First-principles data

Vanadium (V, which isn't a vacancy) on Ti's site in anatase TiO2 in I41/amd (charge +2, spin 1/2, about C1 symmetry, nucleus: V with 6 O at 1.69 to 2.09 Å, part of the defect, 2.09 Å from the atom with the most spin) was studied in DD-PBE0 on HSE06 geometries (remark: transition-metal guests' couplings missed their lab check; a lower, rearranged state exists), where its isotropic ⁵¹V hyperfine coupling constant equals -14.5 MHz and its ⁵¹V anisotropic hyperfine coupling constant b (A∥ = A_iso + 2b) equals 1.40 MHz.
Within r2SCAN on HSE06 geometries, a defect pair of a phosphorus-on-carbon substitution and a vanadium-on-silicon substitution in 4H-SiC (4H polytype, charge 0, spin 1, on the quasi-cubic site of C and the quasi-cubic site of Si, about C3v symmetry, nucleus: V with 4 C at 1.99 to 2.47 Å and 1 P at 2.28 Å, part of the defect and with the most spin) (remark: transition-metal guests' couplings missed their lab check; the orbital term is left out, and may be large) is found to have an isotropic ⁵¹V hyperfine coupling constant of -29.1 MHz and a ⁵¹V anisotropic hyperfine coupling constant b (A∥ = A_iso + 2b) of 36.2 MHz.
Within PBEsol on HSE06 geometries, a vanadium-on-aluminum substitution in wurtzite AlN (charge +1, spin 1/2, about Cs symmetry, nucleus: V with 4 N at 1.87 to 1.91 Å, part of the defect and with the most spin) (remark: transition-metal guests' couplings missed their lab check; not a gapped ground state in this method; sensitive to the k-mesh; the orbital term is left out, and may be large) is found to have an isotropic ⁵¹V hyperfine coupling constant of -78.2 MHz and a ⁵¹V anisotropic hyperfine coupling constant b (A∥ = A_iso + 2b) of -39.6 MHz.
Within PBEsol on HSE06 geometries, a vanadium-on-lanthanum substitution in hexagonal La2O3 (charge +1, spin 1/2, about Cs symmetry, nucleus: V with 4 O at 1.77 to 1.86 Å, part of the defect and with the most spin) (remark: transition-metal guests' couplings missed their lab check; the orbital term is left out, and may be large) is found to have an isotropic ⁵¹V hyperfine coupling constant of -95.3 MHz and a ⁵¹V anisotropic hyperfine coupling constant b (A∥ = A_iso + 2b) of -95.6 MHz.